First-principles data

Task: estimate the MACE-MPA-0 (machine-learned potential) result for CdCrTe2 in R3m.
Answer: elastic constant C44 6.34 GPa, Poisson's ratio (Voigt–Reuss–Hill average) 0.377, longitudinal wave velocity of the polycrystalline aggregate 2.961 km/s, polycrystalline transverse sound velocity 1.317 km/s and Debye characteristic temperature from elastic data 135.9 K

Task: estimate the PET-MAD-S 1.6 (machine-learned potential) result for ordered W0.5Mo0.5N in No. 194.
Answer: elastic constant C44 192.0 GPa

Q: What does MACE-MPA-0 (machine-learned potential) give for intermetallic Ni3Zn2Ga in No. 123?
A: The elastic constant C44 is 100.0 GPa, the Poisson's ratio (Voigt–Reuss–Hill average) is 0.365, the longitudinal wave velocity of the polycrystalline aggregate is 4.877 km/s, the polycrystalline transverse sound velocity is 2.248 km/s and the Debye characteristic temperature from elastic data is 327.3 K.

Q: What does MACE-MPA-0 (machine-learned potential) give for Si3C2Ge in I-4m2?
A: The elastic constant C44 is 69.61 GPa, the Poisson's ratio (Voigt–Reuss–Hill average) is 0.302, the empirically estimated Vickers hardness is 9.898 GPa, the longitudinal wave velocity of the polycrystalline aggregate is 7.842 km/s, the polycrystalline transverse sound velocity is 4.175 km/s and the Debye characteristic temperature from elastic data is 586.0 K.

Q: What does PET-OMat-S (machine-learned potential) give for Ti2NbN3 in I4/mmm?
A: The elastic constant C44 is 99.08 GPa.

Q: What does MACE-MPA-0 (machine-learned potential) give for intermetallic CoAg2Cu in No. 99?
A: The elastic constant C44 is 55.75 GPa, the Poisson's ratio (Voigt–Reuss–Hill average) is 0.337, the longitudinal wave velocity of the polycrystalline aggregate is 4.137 km/s, the polycrystalline transverse sound velocity is 2.053 km/s and the Debye characteristic temperature from elastic data is 279.3 K.

Task: estimate the PBEsol result for KSn2AsBr2 in No. 187.
Answer: elastic constant C44 18.96 GPa, Poisson's ratio (Voigt–Reuss–Hill average) 0.317, longitudinal wave velocity of the polycrystalline aggregate 3.258 km/s, polycrystalline transverse sound velocity 1.687 km/s and Debye characteristic temperature from elastic data 180.7 K

Task: estimate the PET-MAD-S 1.6 (machine-learned potential) result for ordered Hf0.2Zr0.4Ti0.4N in No. 166.
Answer: elastic constant C44 178.7 GPa

Q: What does PBE+D3(BJ) give for hafnium zirconium tin selenide (HfZrSnSe6) in No. 149 (remark: doubtful)?
A: The elastic constant C44 is 9.84 GPa and the Poisson's ratio (Voigt–Reuss–Hill average) is 0.258.

Task: estimate the PET-MAD-S 1.6 (machine-learned potential) result for ordered In0.8Al0.2P0.4As0.6 in No. 119.
Answer: elastic constant C44 39.60 GPa

Q: What does PET-OMat-S (machine-learned potential) give for ordered W0.5Mo0.5Sb in No. 187?
A: The elastic constant C44 is 125.1 GPa, the Poisson's ratio (Voigt–Reuss–Hill average) is 0.283, the longitudinal wave velocity of the polycrystalline aggregate is 4.747 km/s, the polycrystalline transverse sound velocity is 2.610 km/s and the Debye characteristic temperature from elastic data is 318.5 K.

Task: estimate the MACE-MPA-0 (machine-learned potential) result for Y2PBr3 in No. 123.
Answer: elastic constant C44 10.86 GPa and maximum phonon frequency at Γ (simulation cell) 205.0 cm⁻¹